Zn5Cd3Te8 (P1) / PBEsol / calculated band gap: 0.94 eV
monoclinic C₄MgN₈Zn₃ (C2, no. 5) / HSE06 / calculated band gap: 4.91 eV
monoclinic Br₄InOTa (C2, no. 5) / LDA / calculated band gap: 0.81 eV
Au₂Ga₅, slab model of the (001) surface, about 10 Å thick (on the ordered crystal's own axes), with Hg for the outermost Au / HSE06 / calculated band gap: 0.00 eV
La3FeC3 (Cmcm), (001) surface, 13.6 Å film / HSE12s / calculated band gap: 0.00 eV
YCuOSe (P4/nmm), (100) surface, 7.7 Å film / PBEsol / calculated band gap: 1.08 eV; vs measured: bulk YCuOSe (P4/nmm): optical gap 2.58 eV (polycrystal, bulk sample)
tetragonal As₂BaSc₂ (I4/mmm, no. 139), (100)-oriented surface, 6.6 Å film / vdW-DF3-opt1 / calculated band gap: 0.00 eV
rhombohedral CdCs₂K₂P₂ (R3̄m, no. 166) / r²SCAN / calculated band gap: 1.03 eV